{"formula": "TaWS2Se2", "sg": "P-6m2", "case": "+3% (0001) biaxial strain", "xc": "PBE+D3(BJ)", "DOS within ~0.2 eV of EF [states/eV per atom]": 0.457, "strain energy Es [meV/atom]": 25.31, "average in-plane stress (σxx + σyy)/2 (tensile > 0) [GPa]": 6.654}